DFT results

ordered Sr0.5Ca0.5P in P-62m / DFT (r2SCAN) / bulk modulus K 51 GPa
NaPrPb in Pnma / DFT (r2SCAN) / bulk modulus K 38 GPa
Hf2MnZn in P4/mmm / DFT (r2SCAN) / bulk modulus K 143 GPa
Cu2PSe3 in Imm2 / DFT (r2SCAN) / bulk modulus K 64 GPa
Na2PtO2 in Immm / DFT (r2SCAN) / bulk modulus K 79 GPa
NiRh2Zn3 in P-3m1 / DFT (r2SCAN) / bulk modulus K 187 GPa
Ag2Au2In in C2/c / DFT (r2SCAN) / bulk modulus K 109 GPa
LiAu2Ga2 in P-3m1 / r²SCAN+rVV10 / bulk modulus K 87 GPa
Fe3Pt13 in Amm2 / DFT (r2SCAN) / bulk modulus K 245 GPa
BaAlGeF in P4/nmm / DFT (r2SCAN) / bulk modulus K 54 GPa
beta-Ni2P2O7 / r²SCAN+U / bulk modulus K 150 GPa
V4Pd5 in I4/mmm / DFT (r2SCAN) / bulk modulus K 165 GPa
Y3As2Te in I4/mmm / DFT (r2SCAN) / bulk modulus K 76 GPa
HfRhZn in Cmcm / r²SCAN+rVV10 / bulk modulus K 172 GPa
SrGa2As2 in P2/m / r²SCAN+rVV10 / bulk modulus K 59 GPa
AgSn2Se3 in Immm / r²SCAN+rVV10 / bulk modulus K 65 GPa